[HSE] alpha-GaN, substitutional Al on the Ga site complexed with substitutional Li on the Ga site (Al(Ga)–Li(Ga)), total spin moment of 2 μB in the 0 charge state and 1 μB in the -1 charge state (remark: the carrier changes its orbital on the way; from an extrapolated curve; such barriers missed their lab check, and real ones can be far lower): electron capture barrier from Marcus theory (initial charge state 0) = 1.80 eV, classical hole capture barrier at charge -1 from the configuration coordinate diagram = 0.01 eV, nonradiative hole capture barrier in the Marcus approximation, charge state -1 before capture = 0.00 eV